First-principles data

| formula | case | theory | remark | result |
|---|---|---|---|---|
| a-Si3N4 surface bearing 4.3 NH2 groups and 4.3 NH groups per nm² | reaction N-H* + HfCl4 → N-HfCl3* + HCl at a full inhibitor layer of dichlorodimethylsilane (bound by SiMe2Cl2 + H* → SiC2H6Cl* + HCl; 2.6 per nm²), less one molecule per cell,, 1.16 nm² supercell | ωB97M-V//r²SCAN+rVV10 | not checked against measurements; from a constrained structure, not a true saddle; its edge-sharing tetrahedra may be unusually reactive; one patch of a glass that a learned potential made; the products lie above the transition state; the slab has a lower form | transition-state energy (relative to the separated reactants) -0.63 eV; shift of the transition-state energy by the inhibitor (inhibited less uninhibited surface, each at its best site) 0.69 eV |
| a-Al2O3 with an OH site density of 7.2 sites/nm² | reaction [C2H3O2]* + MoOCl4 → Cl* + [C2H3O2]MoOCl3* at a full inhibitor layer of acetic acid (bound by AcOH + OH* → C2H3O2* + H2O; 5.4 per nm²), less one molecule per cell,, 1.11 nm² supercell | rev-vdW-DF2//r²SCAN+rVV10 | not checked against measurements; one patch of a glass that a learned potential made; the reference layer relaxed to a lower form; the slab has a lower form | transition-state energy (relative to the separated reactants) 1.26 eV; activation barrier (from the adsorbed state) 1.93 eV; reaction energy (from the separated reactants to the adsorbed products) 0.18 eV |